According to r²SCAN, BaCaAg4Ge4 (P4/nmm) (2 + 2 superlattice) has a ΔH_f of -0.33 eV/atom.
According to HISS, a sheet of PbSnSe2 (parallel-stacked bilayer, Pb on top of Sn) has a calculated band gap of 0.00 eV.
According to PET-OMat-S (machine-learned potential), CdHgRu4P2 (Amm2) (1 + 1 superlattice) has a bulk elastic modulus of 140 GPa.
At the TASK level, monoclinic Ba2MoWO8 (P2/c) (SL with (m, n) = (2, 2)) (remark: doubtful) shows an effective mass of electrons of 3.47 mₑ.